DFT results

Calculations on Cu2CdGeSe2S2 (C2) with HSE yield a calculated band gap E_g of 1.2 eV. Calculations on LiNiO4Si (No. 62) with r²SCAN+U yield a calculated band gap E_g of 0.0 eV. Calculations on ordered Rb0.5Li0.5C (No. 129) with r²SCAN yield a calculated band gap E_g of 4.4 eV. With r²SCAN+U, we obtain for Li5Mn2CrTi2O10 (C2/m) a calculated band gap E_g of 0.9 eV. Calculations on BeCd6CoCr16S32 (No. 160) with HSE yield a calculated band gap E_g of 2.0 eV. With DD-r²SCANH with spin-orbit coupling, we obtain for O3Y2 (No. 167) a calculated band gap E_g of 7.2 eV. As measured, O3Y2 (Ia-3) has a band gap of 5.6 eV (approximate). Calculations on Ag2GeHfO5 (No. 62) with r²SCAN+rVV10 yield a calculated band gap E_g of 1.8 eV. With DD-RSH-CAM, we obtain for AlVO4-type AlPO4 (P-1) a calculated band gap E_g of 10.3 eV. Experimentally, AlPO4 (phase not stated) has an optical gap of 8.1 eV. With HSE, we obtain for O3Rb2Sn2 (No. 166) a calculated band gap E_g of 1.7 eV. With r²SCAN+U, we obtain for AlCu5FeGa3O13Sc2 (No. 156) a calculated band gap E_g of 1.1 eV. Calculations on MnFeSi5 (Cmcm) with r²SCAN yield a calculated band gap E_g of 0.0 eV. Calculations on CeH6Y2 (No. 139) with HSE yield a calculated band gap E_g of 0.0 eV. With HSE, we obtain for Fe2VS4 (C2) a calculated band gap E_g of 0.9 eV. Calculations on AgRuTaO5 (P21/c) with r²SCAN yield a calculated band gap E_g of 0.2 eV. With DD-r²SCANH with spin-orbit coupling, we obtain for Mg2NbN3 (P42/mnm) a calculated band gap E_g of 3.7 eV. With r²SCAN+U, we obtain for Ba2O4V (No. 14) a calculated band gap E_g of 1.1 eV.